DFT results

r2SCAN predicts that As1 Pd2 (Cmc2_1) (r2SCAN structure, axes a < c < b) has a Sharvin conductance per unit area through the (111) plane of 0.296 ×10¹⁵ S/m².

PBEsol predicts that Ag1 Ca1 (Cmcm) (remark: not checked against measurements) has a Sharvin conductance per unit area through the (111) plane of 0.586 ×10¹⁵ S/m² and an orientation-averaged ballistic conductance per unit area of 0.555 ×10¹⁵ S/m².

LAK predicts that Heusler Ni2TiIn (r2SCAN structure) (remark: the lattice has imaginary phonons at 295 K in one or more functionals) has a Sharvin conductance per unit area through the (001) plane of 0.641 ×10¹⁵ S/m², a Sharvin conductance per unit area through the (110) plane of 0.716 ×10¹⁵ S/m² and a Sharvin conductance per unit area through the (111) plane of 0.764 ×10¹⁵ S/m².

PBEsol predicts that potassium hexaboride (Pm-3m) (r2SCAN structure) has a Sharvin conductance per unit area through the (001) plane of 0.422 ×10¹⁵ S/m², a Sharvin conductance per unit area through the (110) plane of 0.444 ×10¹⁵ S/m² and a Sharvin conductance per unit area through the (111) plane of 0.433 ×10¹⁵ S/m².

HSE06 predicts that dizirconium silicide (I4/mcm) (r2SCAN structure) has a Sharvin conductance per unit area through the (001) plane of 0.511 ×10¹⁵ S/m², a Sharvin conductance per unit area through the (100) plane of 0.270 ×10¹⁵ S/m², a Sharvin conductance per unit area through the (110) plane of 0.271 ×10¹⁵ S/m², a Sharvin conductance per unit area through the (101) plane of 0.444 ×10¹⁵ S/m² and a Sharvin conductance per unit area through the (111) plane of 0.405 ×10¹⁵ S/m².

r2SCAN gives Co1 Si2 Y1 (Cmcm) (r2SCAN structure, axes c < a < b) a Sharvin conductance per unit area through the (111) plane of 0.688 ×10¹⁵ S/m².

LAK predicts that La3 Os1 (Pnma) (r2SCAN structure, axes c < a < b) has a Sharvin conductance per unit area through the (001) plane of 0.180 ×10¹⁵ S/m², a Sharvin conductance per unit area through the (100) plane of 0.209 ×10¹⁵ S/m², a Sharvin conductance per unit area through the (010) plane of 0.239 ×10¹⁵ S/m², a Sharvin conductance per unit area through the (110) plane of 0.222 ×10¹⁵ S/m², a Sharvin conductance per unit area through the (101) plane of 0.196 ×10¹⁵ S/m² and a Sharvin conductance per unit area through the (011) plane of 0.209 ×10¹⁵ S/m².

r²SCAN + SOC gives beta-NbPd3 (Pmmn) (r2SCAN structure, axes c < a < b) a Sharvin conductance per unit area through the (111) plane of 0.424 ×10¹⁵ S/m².